Calculated properties

compound & system & method & remark & result \\
\hline
V_Ga close to the interface of amorphous Al$_2$O$_3$ deposited on amorphous InGaZnO$_4$ & 2.2 Å into the a-InGaZnO$_4$ from interface 1 & TASK & one site in one model; a metastable level in HSE06; the glass itself may hold the carrier; an unsure charge correction; the same calculation in HSE06 missed its lab check & transition level above valence band of amorphous InGaZnO4 (-2/-3) 0.79 eV \\
N on O's site with added H near the interface of amorphous SiO2 on amorphous InGaZnO4 (model 2) & 1.5 Å into the amorphous InGaZnO4 from interface 1 & TASK & one site in one model; the glass itself may hold the carrier; the passivant doesn't stay bonded at the defect; a nearby site is lower; a lower state of another sort isn't counted; includes a wider rearrangement of the stack; an unsure charge correction; its depth differs with its charge; the same calculation in HSE06 missed its lab check & transition level above valence band of amorphous InGaZnO4 (+6/+5) 0.97 eV; transition level above valence band of amorphous InGaZnO4 (+6/0) 0.67 eV \\